Simulation summary

compound & symmetry & theory & result & observed \\
\hline
Zr2IBr3 & P21/m & r²SCAN+rVV10 & formation energy -1.38 eV/atom & - \\
KLi2FeO3 & Cmcm & DFT (r2SCAN) & volume 12.0 Å³/atom & - \\
Ga3Se2S & P3m1 & DFT (r2SCAN) & formation energy -0.71 eV/atom & - \\
KAu3Si & R-3m & DFT (r2SCAN) & formation energy -0.27 eV/atom & - \\
MnS2 & P-3m1 & r²SCAN+rVV10 & density 3.60 g/cm³; energy above competing phases -58 meV/atom; cohesive energy 4.00 eV/atom & MnS2 (pyrite, Pa-3): density 3.4835 g/cm³ (293 K, X-ray lattice constant) \\
ScNi2As2 & I4/mmm & DFT (r2SCAN) & density 6.95 g/cm³; cohesive energy 4.48 eV/atom; states at Fermi level 0.31 per eV per atom & - \\
Tl2CdSnTe4 & I-42m & DFT (PBE) & formation energy -0.31 eV/atom & - \\
AgCd2InSe4 & P-42c & r²SCAN+rVV10 & density 5.66 g/cm³; energy above competing phases 6 meV/atom; cohesive energy 3.02 eV/atom & - \\